When Cs3TaO4 [I-42m, no. 121] is calculated with HSE06, the electron effective mass is 0.48 electron masses.
We ran r2SCAN-L on Hf4RuAg3 [P4/mmm, no. 123] and found that its calculated band gap is 0.00 eV.
When AlGaNAs [Pmm2, no. 25] is calculated with vdW-DF-cx (remark: doubtful: it includes the strain energy of another functional's geometry), the formation energy is -0.48 eV per atom.
We ran BEEF-vdW on Co2Fe2Ni3 [Cm] (on the lattice of Co2Pd2Ni3) and found that its magnetic moment is 1.54 μB per atom.
When YRuPO [P4/nmm, no. 129] ((001) plane strained biaxially by -0.5%) is calculated with LDA+SOC, the density of states within about 0.2 eV of the Fermi level is 0.306 states/eV per atom.
When La4MoSbSe2 [P2/m, no. 10] is calculated with SevenNet-l3i5 (machine-learned potential), the shear modulus (Hill average) is 19.07 GPa, the Young's modulus (Hill average) is 50.64 GPa, the Poisson's ratio (Hill average) is 0.328, the longitudinal speed of sound in a polycrystal is 3.453 km/s, the transverse speed of sound in a polycrystal is 1.747 km/s and the elastic Debye temperature is 185.7 K.
When Zr4N3 [Cmmm, no. 65] ((001) plane strained biaxially by +1.2%) is calculated with r²SCAN, the lattice constant a is 6.556 Å, the lattice constant b is 9.278 Å, the lattice constant c is 3.238 Å, the density is 6.861 g/cm³, the mean distance to the nearest neighbour is 2.275 Å and the shortest distance from N to its first shell of neighbours is 2.260 Å.
We ran PBEsol on KZnBi [P4/nmm, no. 129] and found that its volume is 29.9 Å³ per atom.
We ran r2SCAN+D3(BJ) on HfTiVSe6 [Cm, no. 8] (uniaxial [010] strain of -1.5%) and found that its volume is 22.3 Å³ per atom.
We ran MACE-MPA-0 (machine-learned potential) on Ag2CuAsS4 [C2, no. 5] and found that its volume is 21.6 Å³ per atom.
When Ni2PdCuIn8 [P422] is calculated with r²SCAN, the density is 8.719 g/cm³, the mean distance to the nearest neighbour is 2.709 Å, the lattice constant a is 6.535 Å, the lattice constant c is 5.378 Å and the mean distance from the Pd site to its 10 nearest neighbours is 2.815 Å.
We ran PBEsol on L21 MnCo2Al and found that its elastic Debye temperature is 575.5 K.
When Ir2CuAl [P4/mmm, no. 123] is calculated with PET-OMat-S (machine-learned potential) (remark: without LO-TO splitting), the highest zone-center phonon is 308 cm⁻¹.
When ordered SrMgZn0.5Hg1.5Si2 [P1, no. 1] is calculated with BEEF-vdW (remark: doubtful: it includes the strain energy of another functional's geometry), the formation energy is -0.03 eV per atom.
When Sc2Fe2Ge3 [Cmcm, no. 63] is calculated with r²SCAN, the volume is 16.6 Å³ per atom.
We ran rev-vdW-DF2 on C10H24P2O4 [C2/m, no. 12] (under an applied pressure of 2 GPa) (remark: doubtful) and found that its electron effective mass is 2.71 electron masses.